Computed values

## non-polar orthorhombic (Pbcn) HfO2 with Al on 6.25% of the cation sites and compensating vacancies on 1.56% of the O sites, with the dopants filling adjacent cation planes in turn, normal to the polar phase's b axis, stress-free, Hf30Al2O63 cell
r²SCAN+rVV10 results
remark: not checked against measurements
calculated E_gap (counting any defect levels): 4.35 eV

## hexagonal AlN (layered, basal planes fixed flat) with 12.5% Zn cation-site occupancy and a compensating N-site vacancy fraction of 4.17%, stress-free, one quasi-random Al42Zn6N46 cell
HSE06 on r²SCAN+rVV10 geometries results
remark: this method missed its lab check
calculated E_gap (counting any defect levels): 1.20 eV

## monoclinic (P21/c) HfO2 with Ba on 3.12% of the cation sites and compensating vacancies on 1.56% of the O sites, clamped to the polar phase's (001) plane at -3% biaxial strain, in its own lowest orientation, one quasi-random Hf31BaO63 cell
HSE06 on r²SCAN+rVV10 geometries results
remark: not checked against measurements
calculated E_gap (counting any defect levels): 5.66 eV

## polar orthorhombic (Pca21) ZrO2 with Ba on 6.25% of the cation sites and compensating vacancies on 3.12% of the O sites, (001) film at -2% biaxial strain, one quasi-random Zr30Ba2O62 cell
HSE06 on r²SCAN+rVV10 geometries results
remark: not checked against measurements
calculated E_gap (counting any defect levels): 5.24 eV

## rock salt GaN with Mg on 8.33% of the cation sites and Si on 8.33% of the cation sites, stress-free, one quasi-random Ga40Mg4Si4N48 cell
DFT-LDA results
remark: the same calculation in HSE06 missed its lab check
calculated E_gap (counting any defect levels): 1.08 eV

## polar orthorhombic (Pca21) HfO2 with La on 6.25% of the cation sites and Ta on 6.25% of the cation sites, (001) film at 0% biaxial strain, one quasi-random Hf28La2Ta2O64 cell
HSE06 on r²SCAN+rVV10 geometries results
remark: not checked against measurements
calculated E_gap (counting any defect levels): 5.31 eV

## monoclinic (P21/c) Hf0.5Zr0.5O2 where La and Ti occupy 6.25% and 3.12% of the cation sites and compensating vacancies occupy 1.56% of the O sites, stress-free, one quasi-random Zr15Hf14La2TiO63 cell
DFT (PBEsol) results
remark: not checked against measurements
calculated E_gap (counting any defect levels): 2.73 eV

## periodic (100) heterostructure of rutile-structured TiO2 and GeO2, 1 and 1 cation planes in turn, stress-free, space group Cmmm
HSE06 on r²SCAN+rVV10 geometries results
remark: not checked against measurements
calculated E_gap: 2.93 eV

## O-deficient orthorhombic Pca2_1 HfO2 with uncompensated vacancies on 3.12% of the O sites, (111) film at -2% biaxial strain, Hf32O62 cell
DFT-LDA results
remark: not checked against measurements
calculated E_gap (counting any defect levels): 1.36 eV

## Y-substituted wurtzite Al0.75Sc0.25N (16.7% cation-site substitution), stress-free, one quasi-random Al28Sc12Y8N48 cell
r2SCAN meta-GGA results
remark: the same calculation in HSE06 missed its lab check
calculated E_gap (counting any defect levels): 3.38 eV

## tetragonal (P42/nmc) Hf0.5Zr0.5O2 with Nd on 12.5% of the cation sites and compensating vacancies on 3.12% of the O sites, stress-free, one quasi-random Hf14Zr14Nd4O62 cell
HSE06 on r²SCAN+rVV10 geometries results
remark: not checked against measurements; 4f levels left out
calculated E_gap (counting any defect levels): 5.58 eV

## polar orthorhombic (Pca2_1) ZrO2, Al on 6.25% of cation sites, compensating O vacancies on 1.56% of O sites, uncompensated O vacancies on 3.12% of O sites, stress-free, one quasi-random Zr30Al2O61 cell
HSE06 hybrid DFT results
remark: not checked against measurements
calculated E_gap (counting any defect levels): 1.71 eV

## Sc-substituted Pbca Hf0.5Zr0.5O2 (antipolar orthorhombic), Sc/(all cations) = 6.25%, compensating O vacancy site fraction = 1.56%, clamped to the polar phase's (001) plane at +2% biaxial strain, in its own lowest orientation, one quasi-random Hf15Zr15Sc2O63 cell
r²SCAN+rVV10 results
remark: not checked against measurements
calculated E_gap (counting any defect levels): 3.99 eV

## GaN with 6.25% cation-site Si doping compensated by 2.08% cation-site vacancies in the layered-hexagonal (h-BN-type) phase, layers held planar, stress-free, one quasi-random Ga44Si3N48 cell
r2SCAN meta-GGA results
remark: the same calculation in HSE06 missed its lab check
calculated E_gap (counting any defect levels): 1.76 eV

## zinc blende phase of Al0.83Sc0.17N with 4.17% of the cations and 4.17% of the N atoms removed to form compensating vacancies, stress-free, one quasi-random Al38Sc8N46 cell
HSE06 on r²SCAN+rVV10 geometries results
remark: this method missed its lab check
calculated E_gap (counting any defect levels): 1.90 eV

## layered hexagonal (held flat) Al0.83Sc0.17N with compensating vacancies on 2.08% of the cation sites and compensating vacancies on 2.08% of the N sites, stress-free, one quasi-random Al39Sc8N47 cell
DFT (PBEsol) results
remark: the same calculation in HSE06 missed its lab check
calculated E_gap (counting any defect levels): 1.18 eV

## polar orthorhombic (Pca21) HfO2 with Ti on 6.25% of the cation sites, (111) film at +2% biaxial strain, one quasi-random Hf30Ti2O64 cell
HSE06 on r²SCAN+rVV10 geometries results
remark: not checked against measurements
calculated E_gap (counting any defect levels): 4.66 eV

## calcium-doped ZrO2 in the polar Pca2_1 phase, Ca on 3.12% of cation sites with compensating V_O on 1.56% of O sites, (001) film at -3% biaxial strain, one quasi-random Zr31CaO63 cell, uniform polarization reversal through the tetragonal structure
HSE06 on r²SCAN+rVV10 geometries results
calculated E_gap (at the transition state): 5.30 eV

## O-deficient orthorhombic Pca2_1 HfO2 with uncompensated vacancies on 3.12% of the O sites, stress-free, Hf32O62 cell
r²SCAN+rVV10 results
remark: not checked against measurements
calculated E_gap (counting any defect levels): 1.60 eV

## P42/nmc tetragonal Hf0.5Zr0.5O2:(Ga,F), Ga on 6.25% of cation sites, F on 3.12% of anion sites, stress-free, one quasi-random Hf15Zr15Ga2O62F2 cell
HSE06 hybrid DFT results
remark: not checked against measurements; the tetragonal cell is distorted, and is tetragonal only on average
calculated E_gap (counting any defect levels): 5.94 eV

## 8-formula-unit anatase TiO2 cell containing 2 Ga_Ti and 2 Cl_O, lowest arrangement found, stress-free, space group P21
DFT (PBEsol) results
remark: not checked against measurements; the anatase cell is probably only metastable
calculated E_gap: 2.18 eV

## B-substituted wurtzite Ga0.75Sc0.25N (8.33% cation-site substitution), stress-free, one quasi-random Ga32Sc12B4N48 cell
HSE06 hybrid DFT results
remark: this method missed its lab check
calculated E_gap (counting any defect levels): 3.11 eV

## WS2/MoS2/WS2 trilayer with AbA BcB AbA stacking (bottom to top), sites lettered from the bottom, anions in capitals, strained to a common lattice
rev-vdW-DF2 results
remark: not checked against measurements
calculated E_gap: 1.12 eV

## Cu4O3 (space group Fddd)
optB88-vdW//rev-vdW-DF2 results
remark: open d shells are described poorly without a U; on a k-mesh that can miss the band edges
calculated E_gap: 0.00 eV
expt.: Cu4O3 (paramelaconite, I41/amd): optical gap = 1.75 eV (298 K, approximate, sputtered film, direct allowed transition assumed, Tauc plot)